Simulation summary

With HSE06 on r2SCAN geometries, we obtain for the 42 In atoms in amorphous In-Ga-Zn-O (In:Ga:Zn = 3:1:1) (no defects, quench #2) (remark: such values missed their lab check, which had only other elements; a learned potential made the glass) an average magnitude of the ¹¹⁵In quadrupole coupling constant C_Q over all In atoms of 217 MHz, an average magnitude of C_Q(¹¹⁵In) for the 15 In atoms bonded to 5 O of 234 MHz and an average magnitude of C_Q(¹¹⁵In) for the 25 In atoms bonded to 6 O of 209 MHz.
Calculations on Cl₂ on an a-Si₃N₄ slab with 4.3 NH₂ and 4.3 NH per nm² (coverage 0.86 × 10¹⁴ cm⁻², molecular state) with r2SCAN+rVV10 (remark: not checked against measurements; one small patch, and a learned potential made the glass; the surface is metastable, as it has a lower form) yield an energy of adsorption, negative when adsorption is favorable of -1.05 eV.
With HSE06, we obtain for a near-interfacial H_i defect in the Al₂O₃-on-4H-SiC(0001) structure (2.0 Å into the amorphous Al2O3 from interface 1, the Si face, (0001), of 4H-SiC against Al2O3, bonded to 1 O at charge +1, bonded to 2 Al at charge -1) (remark: one site in one model; this method missed its lab check; includes rebonding) a configuration-coordinate difference ΔQ between the +1 and -1 charge states of 7.7 amu^½ Å.
With r2SCAN+rVV10, we obtain for a free-standing (010) slab of polar orthorhombic (Pca21) ZrO₂ with 8 cation layers (c as the polar axis, unpassivated) (remark: not checked against measurements) a layer-resolved ECoN averaged over both slab faces, cation layer 1 from the surface of 5.4, a layer-resolved ECoN averaged over both slab faces, cation layer 2 from the surface of 6.8, a layer-resolved ECoN averaged over both slab faces, cation layer 3 from the surface of 6.8 and a layer-resolved ECoN averaged over both slab faces, cation layer 4 from the surface of 6.8.